First-principles data

the gas-phase dissociative ionization e⁻ + Fe(CO)3 → Fe(CO)2 + CO⁺ + 2 e⁻ was studied in B2GP-PLYP-D3(BJ)//ωB97X-D3(BJ) (remark: not checked against measurements; spin-contaminated), where its Eth (thermochemical, 0 K) equals 15.37 eV. Within r2SCAN-D4//ωB97X-D3(BJ), the dissociative (e,2e) reaction of gas-phase CHClBrI leading to neutral CClBrI and the H⁺ ion is found to have an Eth (thermochemical, 0 K) of 17.28 eV.